When Al2CoRu (#65) is calculated with DFT-r2SCAN, the bulk modulus K is 205 GPa. We ran RS-DDH on MgAgAs-type PtTiGe and found that its computed widest DOS gap near the Fermi level EF is 1.290 eV and its computed energy gap between occupied and unoccupied states is 1.290 eV. When Pd4PtTa2(100) (#12) (4.4 Å thick film) is calculated with DFT-r2SCAN, the surface energy is 2.20 J/m2. When cubic dizirconium carbide(001) (4.7 Å thick film) is calculated with DFT-PBEsol, the ionisation energy is 3.64 eV. When CuAuBa2(010) (#38) (4.5 Å thick film) is calculated with DFT-HSE06 (remark: doubtful: it includes the strain energy of another functional's geometry), the surface energy is 0.42 J/m2. We ran DFT-r2SCAN on GaAlPSb (P-4m2) and found that its lattice parameter along the a axis is 4.103 Å and its c is 11.64 Å. When P_Te in V2Te (#129) (1 in every 8 substituted) is calculated with HSE12, the D(E) averaged from about 0.4 eV below to about 0.4 eV above EF is 0.478 states/eV per atom. We ran DFT-r2SCAN on Co2Mo2W(110) (#107) (4.4 Å thick film) and found that its D(E) averaged from about 0.2 eV below to about 0.2 eV above EF is 1.074 states/eV per atom, its spin polarization P close to the Fermi level is -26.27 % and its largest on-site spin moment is 1.151 μB. When the (100) surface of HfWO4 (P4/nmm) (7.1 Å film) is calculated with vdW-DF-cx (remark: doubtful: it includes the strain energy of another functional's geometry), the surface energy is 1.42 J/m2. When SnPb4S5(010) (#12) (8.3 Å thick film) is calculated with DFT-r2SCAN, the electron affinity (EA) is 3.19 eV. When Ag2Y3La(110) (#123) (7.6 Å thick film) is calculated with DFT-PBEsol, the surface energy is 1.02 J/m2. When PuGe3(111) (#221) (4.8 Å thick film) is calculated with PBEsol+SOC (remark: not the ground state), the surface energy is 1.17 J/m2. When the (001) surface of NbV6Mo2 (C2/m) (8.7 Å film) is calculated with DFT-r2SCAN, the vacuum work function is 3.71 eV. When K2NaGaH6 (Fm-3m) is calculated with DFT-PBEsol, the computed electronic band gap is 0.80 eV. When a (001)-oriented slab of Ni4Rh3 (approx. thickness: 12 Å, orientation: {100} (parent cubic basis)) is calculated with DFT (LDA) (remark: doubtful), the vacuum work function is 5.57 eV. We ran DD-r2SCANH on a neutral As-on-Nb antisite in AsNbO4 (Pc) (24-atom cell) and found that its computed widest DOS gap near the Fermi level EF is 3.566 eV and its computed energy gap between occupied and unoccupied states is 3.566 eV. When neutral Zr_V in V2Zr3C5 (#12) (pure-element reservoirs, 30-atom supercell) is calculated with MACE-MPA-0 (machine-learned potential), the energy of formation is -0.90 eV. When Ag_Pb in galena (lead(II) sulfide) (#225) (1 in every 16 substituted) is calculated with DFT (LDA), the computed energy gap between occupied and unoccupied states is 0.000 eV. We ran DFT-HSE06 on neutral Cu_Al in AlCu2Y3 (#123) (periodic cell with 24 atoms) and found that its D(E) averaged from about 0.4 eV below to about 0.4 eV above EF is 0.544 states/eV per atom. When K_Na in NaC2O2 (#14) (1 in every 8 substituted) is calculated with DFT-PBEsol, the substitution energy E_sub is -0.07 eV. We ran DFT-r2SCAN on a (001)-oriented slab of Al2IrSc (roughly 14 angstroms thick, using the ordered phase's crystallographic axes, outermost aluminum atoms replaced by silicon) and found that its vacuum work function is 4.63 eV. We ran DFT-PBEsol on neutral V_Pt (next to 3 Co, 4 Fe, 1 Ni and 4 Pt) in Ni4Pt3Co2Fe3 (#6) (periodic cell with 24 atoms) and found that its D(E) averaged from about 0.4 eV below to about 0.4 eV above EF is 0.908 states/eV per atom, its spin polarization P close to the Fermi level is -48.70 %, its total magnetization of the cell is 31.02 μB and its largest on-site spin moment is 2.977 μB. When FeSbO4 (Cmmm) is calculated with DFT-HSE06, the computed electronic band gap is 2.40 eV. We ran DFT-PBEsol on a two-dimensional (2D) nanosheet of CdSrAsI (#166) (1 ML) and found that its ionisation energy is 5.46 eV.